Computed values

Compound, Symmetry, Theory, Heat of formation [eV per atom]
YPt2Si2, P4/nmm, r²SCAN, -1.17